First-principles data

| crystal | symmetry | case | functional | remark | surface energy γ [J/m2] | measured |
|---|---|---|---|---|---|---|
| MoN$_2$V (11$\bar{2}$0) | P$\bar{6}$m2 | film thickness 4.2 Å | PBEsol | - | 2.5 | - |
| hexagonal GaInO$_3$ (10$\bar{1}$0) | P6$_3$/mmc | film thickness 11.5 Å | SevenNet-l3i5 (machine-learned potential) | - | 0.9 | - |
| Cl$_5$K$_3$Na$_2$ (100) | Immm | film thickness 6.2 Å | PET-OMat-S+D3(BJ) (machine-learned potential) | - | 0.4 | - |
| AlB2N3 | I-4m2 | (100) surface, 8.1 Å film | PBEsol+D3 | doubtful: it includes the strain energy of another functional's geometry | 2.8 | - |
| rutile-type O$_2$Si (001) | - | film thickness 4.0 Å | r2SCAN+rVV10 | doubtful: it includes the strain energy of another functional's geometry | 3.5 | O2Si (phase not stated): mean surface energy = 0.287 J/m² |
| Al (001) | - | film thickness 8.0 Å | PBE | - | 1.0 | Al (fcc, Fm-3m): mean surface energy = 1.14 J/m² |
| α-P$_2$Zn (001) | - | film thickness 18.4 Å | PBE | doubtful: it includes the strain energy of another functional's geometry | 0.5 | - |
| CGe (11$\bar{2}$0) | R$\bar{3}$m | film thickness 9.8 Å | PET-OMat-S (machine-learned potential) | - | 1.5 | - |
| CuPt-ordered Ga2AsSb | R3m | (11-20) surface, 6.4 Å film | SevenNet-l3i5 (machine-learned potential) | - | 0.5 | - |
| BCoNi (010) | Ima2 | film thickness 9.9 Å | PBE | - | 2.7 | - |
| LiC6 | P6/mmm | (10-10) surface, 11.2 Å film | optB88-vdW | doubtful: it includes the strain energy of another functional's geometry | 3.9 | - |
| cubic GeTe | Fm-3m | (100) surface, 18.0 Å film | PBEsol | doubtful: the cells may differ in a second way, such as a distortion that only some of them made, so their differences needn't come from the stated change | 0.2 | - |
| Al$_6$Ni (11$\bar{2}$0) | R$\bar{3}$m | film thickness 7.1 Å | EAM (force field) | - | 1.1 | - |
| HfZr (11$\bar{2}$0) | P$\bar{6}$m2 | film thickness 4.8 Å | PET-OMat-S (machine-learned potential) | - | 1.6 | - |
| Sc2S3 | C2/m | (010) surface, 21.9 Å film | r2SCAN+rVV10 | doubtful: it includes the strain energy of another functional's geometry | 0.7 | - |
| IrSn$_2$ (110) | Fm$\bar{3}$m | film thickness 9.0 Å | PET-OMAD-S (machine-learned potential) | - | 1.0 | - |
| O$_2$Zr (001) | Pnma | film thickness 19.4 Å | PBEsol | - | 0.8 | O2Zr (amorphous): mean surface energy = 0.5 J/m² (surface in air, drop solution calorimetry) |
| CdTe (110) | - | film thickness 13.8 Å | PBE+D3 | doubtful: it includes the strain energy of another functional's geometry | 0.4 | - |
| Al$_4$AsP$_3$ (11$\bar{2}$0) | R3m | film thickness 9.8 Å | r2SCAN | doubtful: it includes the strain energy of another functional's geometry | 1.0 | - |
| CoFeNi (11$\bar{2}$0) | P3m1 | film thickness 4.9 Å | PBEsol | - | 2.7 | - |
| NaGaSe2 | I4/mcm | (101) surface, 7.4 Å film | PBE+D3(BJ) | doubtful: it includes the strain energy of another functional's geometry | 0.6 | - |
| hcp Au (0001) | P6$_3$/mmc | film thickness 21.9 Å | SevenNet-0 (machine-learned potential) | - | 0.7 | Au (Fm-3m): mean surface energy = 1.37 J/m² (measurement temperature uncertain) |
| CN$_2$Zr$_3$ (001) | Immm | film thickness 19.5 Å | PBEsol | - | 2.7 | - |
| TiAl2 | I41/amd | (001) surface, 18.1 Å film | EAM (force field) | - | 1.1 | - |
| BrI$_2$Na$_3$ (11$\bar{2}$0) | P$\bar{6}$m2 | film thickness 8.6 Å | r2SCAN+D4 | doubtful: it includes the strain energy of another functional's geometry | 0.2 | - |
| GeSiTi$_2$ (100) | Pmn2$_1$ | film thickness 7.3 Å | MACE-MPA-0 (machine-learned potential) | - | 1.7 | - |
| HfMnGe | P-62m | (10-10) surface, 17.0 Å film | PBEsol | - | 2.4 | - |
| CoRuSi$_2$ (001) | P2$_1$ | film thickness 4.6 Å | MACE-MPA-0 (machine-learned potential) | - | 1.8 | - |
| β-N$_4$Si$_3$ (0001) | P6$_3$/m | film thickness 5.8 Å | non-SCC DFTB (tight binding) | - | 1.6 | N4Si3 (phase not stated): mean surface energy = 1.8 J/m² (clean powder surface) |
| Cd2ZnS2Se | Imm2 | (010) surface, 12.1 Å film | Stillinger-Weber (force field) | - | 0.9 | - |
| delta-H$_2$Ti (110) | - | film thickness 13.9 Å | LDA | doubtful: it includes the strain energy of another functional's geometry | 2.0 | - |
| PdNiGaAs | Pmn21 | (100) surface, 5.2 Å film | MACE-MPA-0 (machine-learned potential) | - | 1.0 | - |